First-principles data

| compound | space group | method | result |
|---|---|---|---|
| La2MgPt4Si3 | P-4m2 | DFT-r2SCAN | modulus of rigidity 41.4 GPa; E 113 GPa; Poisson ratio (ν) 0.36; density 10.3 g/cc; inverse volume compressibility 136 GPa; elastic anisotropy index Aᵁ 1.5 |
| PuMnRuSi2 | I-4m2 | DFT-r2SCAN | formation energy -0.70 eV per atom |
| Mg2RhIr5B2 | P4/mbm | DFT-r2SCAN | mean Bader charge on magnesium atoms 1.66 e; mean Bader charge on rhodium atoms -0.05 e; mean Bader charge on iridium atoms -0.72 e; mean Bader charge on boron atoms 0.17 e |
| Sc4MgZnGa2 | R-3m | DFT-r2SCAN | R at λ = 450 nm 55 %; R at λ = 550 nm 54 %; R at λ = 633 nm 56 %; R at λ = 650 nm 56 % |